According to HSE, the Hf_{La}-V_{La} complex in A-type La₂O₃ (energetically preferred configuration in each charge state) (remark: not checked against measurements) has a (0/2-) thermodynamic transition level above the valence band edge of 1.66 eV, a rate of change with pressure of ET − EV for the (0/-2) level of 1 meV/GPa and a ∂(E_CBM − ε(0/-2))/∂P of 4 meV/GPa.

According to HSE, N substituting for O, with H added, near the a-SiO₂/a-InGaZnO₄ interface (1.3 Å into the a-InGaZnO₄ from interface 1) (remark: one site in one model; the passivant doesn't stay bonded at the defect; its depth differs with its charge; not checked against measurements) has a hydrogen binding energy (positive when bound, relative to the free atom) for a charge-conserving reaction at q = +1 of 4.91 eV.

At the ωB97M-V/SMD//B3LYP-D4 with no outer waters level, the reaction [Zr(OH)₄(H₂O)₂] + C₆H₆O ⇌ [Zr(C₆H₅O)(OH)₃(H₂O)₂] + H₂O in aqueous solution (ligand, in any protonation state: phenolate) (remark: not checked against measurements, and ωB97M-V/SMD's mean absolute error on binding constants is 9.3 log units) shows a log K at 25 °C of 2.0 and a standard Gibbs free energy change for the reaction at 25 °C of -11.1 kJ mol⁻¹.

At the LAK on r2SCAN geometries level, an O vacancy holding one H (charge 0; with one electron trapped on metals) in amorphous In-Ga-O with In:Ga = 2:1 (remark: not checked against measurements; a learned potential made the glass; such forms are almost never the stable ones; most sites may ionize in a larger cell; some sites aren't minima in HSE06; some sites have a separate and much higher structure than the next lower charge's) shows a σ of the entire EPR pattern (In, Ga and H hfs), avg. of 6 sites of 386.2 mT, a second-moment width √M2 of the whole EPR spectrum from In, Ga and H hyperfine couplings (lowest of 6 sites) of 97.0 mT, a highest root-mean-square width of the overall ESR hyperfine envelope from In, Ga and H nuclei among 6 sites of 581.0 mT and a standard deviation (1σ) across 6 sites of the overall rms ESR linewidth from In, Ga and H hyperfine coupling of 175.7 mT.

At the RPBE-D3//r2SCAN+rVV10 level, PH3 adsorbed on hydroxylated α-Al2O3(0001), with 5.1 terminal OH and 5.1 bridging OH per nm² (coverage 0.73 per nm², intact) (remark: not checked against measurements) shows a binding energy to the surface (negative if bound) of -0.34 eV.

At the optB86b-vdW level, a van der Waals heterostructure of monolayer WSe₂ on polar monolayer In₂S₃ (α-In₂Se₃ structure) (cells: 2×2 on √3×√3, twist: 30°, polar layer: strained to match, dipole away from WSe₂, sixfold side at the interface) (remark: not checked against measurements; rough, as the gap is nearly or fully closed) shows an electrostatic potential jump across the slab, top minus bottom vacuum of -0.976 V.

At the r2SCAN+rVV10 level, a shorted MIM capacitor with a wurtzite AlN(0001) dielectric and Ni(001) electrodes (film thickness 8 cation planes, face-centered cubic nickel strained in-plane to match the film, atomically sharp interfaces, single-domain state) (remark: not checked against measurements) shows a mean bulk cation–anion polar displacement along the out-of-plane direction of 0.59 Å.

At the r2SCAN-D4/SMD//B3LYP-D4 with 12 explicit outer waters level, the aqueous equilibrium [LaF4(H2O)3]⁻ ⇌ [LaF4(OH)(H2O)2]²⁻ + H⁺ (remark: the same calculation in ωB97M-V/SMD missed its lab check; the method's mean absolute error on like measurements is 2.6 log units) shows a pK_a at 25 °C of 14.2.

According to PBE0-D3(BJ)//ωB97X-D3(BJ), the reactant-side complex (gas-phase ligand exchange, Hf(CH₃)₃F + Al(CH₃)₃ → Hf(CH₃)₄ + Al(CH₃)₂F) (singlet state) (remark: not checked against measurements) has a H_rel (298 K, separated reactants as zero) of -73.7 kJ mol⁻¹.

At the HSE level, Be on C's site in C (Fd-3m) (charge 0, spin 1, about Cs symmetry, nucleus: C with 3 C at 1.50 to 1.51 Å and 1 Be at 1.74 Å, with the most spin, mean of 2 alike) shows a ¹³C isotropic hyperfine parameter a_iso of 38.6 MHz, a dipolar ¹³C hyperfine coupling constant T (A∥ = a_iso + 2T) of 22.2 MHz, a Voronoi atomic spin population ρ of 0.361 electrons, a Ns↑ − Ns↓ in the atom's PAW sphere of 0.018 electrons and a PAW-sphere p spin population of the atom of 0.241 electrons.

At the r2SCAN on HSE06 geometries level, the In_{Si}-Crᵢ complex in diamond cubic Si (charge 0, spin 5/2, about C3v symmetry, nucleus: Si with 4 Si at 2.35 to 2.36 Å, 4.52 Å from the atom with the most spin, mean of 3 alike) shows a Voronoi atomic spin population ρ of 0.009 electrons.

At the level of a mean-field microkinetic model on RPBE//rev-vdW-DF2 (worse than guessing on published processes), thermal ALD of CoSi2 on Si-terminated CoSi2(111) from Co2(CO)8, then Si2H6 (doses: 10 Pa for 2 s then 100 Pa for 10 s, with 5 s purges) (remark: this model missed its lab check; growth from the precursor alone may be false; the model has no sink for the precursor's carbon, so any that stays limits growth; unlimited, CVD-like growth from an endless supply of gas) shows a net areal density of Co atoms added per cycle at 300 °C of 2.6 atoms/nm² and a net areal density of Si atoms added per cycle at 300 °C of 4.9 atoms/nm².

At the RPBE on rescaled r2SCAN geometries level, one F atom captured by the Al monovacancy in Al1 N1 Ti2 (P6₃/mmc) (remark: not checked against measurements) shows a log10 of the vacancy concentration per host atom required to trap 50% of the F at 100 °C of -26.5, a log10 of the vacancy concentration per host atom required to trap 50% of the F at 400 °C of -14.9 and a log10 of the vacancy concentration per host atom required to trap 50% of the F at 800 °C of -9.5.

At the HSE level, the oxygen monovacancy in the near-interface region of HfO₂/SiO₂ on (001) Si₀.₇₅Ge₀.₂₅ under Si-matched in-plane strain (2.6 Å into the amorphous SiO2 from interface 1, the upper (001) face of Si0.75Ge0.25 against SiO2, total charge 0, reaction: among the atoms of Si-Si + HF, a step that breaks F-H and forms Hf-O, O-Hf, Si-H and Si-F) (remark: one path at one site in one model; the reactants have a lower arrangement; not checked against measurements) shows an initial-state energy on the reaction path, measured from the bare neutral site and isolated HF of 0.48 eV.

At the r2SCAN on r2SCAN+rVV10 geometries level, a C atom (in CH3; bonded to 3 H, and to O of the surface; one of 2 alike) of reacted AlMe3 (split into CH3Al (on O), CH3 (on O) and CH3CuO (with CuO from the slab, with no bond to the surface)) on bare Cu2O(111) (coverage 0.81 per nm²) (remark: another termination may be more stable; the surface is metastable, as it has a lower form; includes a rearrangement of the slab; other products may be lower; less sure, as electrons probably drifted into a level that the hole pulls down) shows a Q_Bader of C (final state, incl. core-hole charge) of -0.59 e and a Bader electron gain ΔN of the adsorbate in response to core ionization (overestimates the transferred charge) of 0.62.

According to GGA-PBEsol, the F-doped (202̄1)[12̄10] symmetric tilt GB in hcp Ru (A = 0.72 nm² per solute) (remark: the same calculation in r2SCAN missed its lab check) has a solute binding energy at the most stable site relative to a substitutional site in bulk Ru, negative if bound of -1.67 eV.